crystal	case	method	remark	reactive chemisorption energy, gas-phase reference (negative = exothermic) [eV]
CF3COOH adsorbed on silicon (100)-(2×1) terminated with one H per dimer atom	coverage 0.85 per nm², reacted: 1 of its O on 1 Si, 1 of its C on 1 Si, inserted into a surface bond, and in the surface 1 Si-Si bond opened	rev-vdW-DF2//r2SCAN+rVV10	not checked against measurements; other products may be lower	-0.94